Crystal; Symmetry; System; Theory; ⟨d_NN⟩ [Å]; min. C–1NN distance [Å]; Distance from carbon to the furthest atom in its first coordination sphere [Å]
C4 Hf2 Mo1 Si1; P3m1; +2.25% uniaxial strain along [1-100], other dimensions held; r²SCAN; 2.012; 1.898; 2.220